the gas-phase dissociation V(NH2)4 → V(NH2)3 + NH2 by ωB97M-V//ωB97X-D3(BJ) (remark: not checked against measurements) -> BDE at 0 K 3.16 eV
non-crystalline TiO$_{2}$, one H2 molecule by PBE0-D3(BJ) on r²SCAN+rVV10 geometries (remark: not checked against measurements; a learned potential made the glass; for the intact gas, which may also react with the glass; in some cells a lower path may be missing) -> median of E$_{TS}$ − E$_{gas}$ for permeation over 5 cells (TS: highest point of the easiest path through the glass, gas: free-gas reference state) 1.40 eV, median percolation barrier for diffusion through 5 glass cells, each measured from its deepest site 1.30 eV
ZrO$_{2}$ (polar orthorhombic, Pca2_1) co-doped with La on 3.12% and Ga on 3.12% of cation sites, with charge-compensating vacancies on 1.56% of the O sublattice, unstressed, disorder represented by a single Zr$_{30}$LaGaO$_{63}$ quasirandom cell by r²SCAN -> average low-frequency dielectric constant at constant strain 26.1, clamped static relative permittivity along a (long axis) 23.0, static dielectric tensor component ε$_{22}$ at constant strain 27.0, static relative permittivity ε$_{r}$ along the polar c-axis at constant strain 28.4
MoP (P-6m2), Al migration by the vacancy mechanism, on Mo's site, paired with a vacancy of Mo by optB86b-vdW on r²SCAN geometries (remark: not checked against measurements; a structure wasn't relaxed in its final electronic state; a saddle isn't fully relaxed; activation energies built on it missed their lab check) -> migration barrier within the (001) plane 3.86 eV, upper bound on the migration barrier for three-dimensional diffusion 5.55 eV, highest transition-state energy among the impurity hops, referenced to the ground-state impurity–vacancy complex 0.54 eV